Computed values

CrGaFe2O6 (Cm, #8)
functional: r²SCAN+U
total magnetic moment per atom: 0.30 μ_B/atom

chalcopyrite AlCuS2 (I-42d, #122)
functional: diffusion Monte Carlo on cohesion (with LDA's fixed nodes)
DMC cohesive energy: 4.06 eV atom⁻¹

CuSiO3 (Pnma, #62)
functional: r²SCAN+U
D_calc: 3.97 g/cc
energy above the lowest-energy combination of other phases: 29 meV per atom

Al4RhFe3 (P4/mmm, #123)
functional: DFT (r2SCAN)
total magnetic moment per atom: 0.00 μ_B/atom